Calculated properties

methylated amorphous SiO2 (a model of SiOCH), with 2.8 Si-CH3 and 1.4 OH per nm², reaction Ru(tmm)(CO)3 → Ru(tmm)(CO)2* + CO (Ru(tmm)(CO)3 = tricarbonyl(trimethylenemethane)ruthenium) at a full inhibitor layer of butylphosphonic acid (bound by BuPO3H2 + OH* → PC4H10O3* + H2O; 0.7 per nm²), 1.45 nm² cell, gas at 10 Pa by transition-state theory on r2SCAN+rVV10 (remark: not checked against measurements; one patch of a glass that a learned potential made; the slab may have a lower form; with estimated vibrations) -> log10(k_des/s⁻¹) of the gaseous product at 250 °C 12.6, log10 of the reactive uptake coefficient at 250 °C -17.9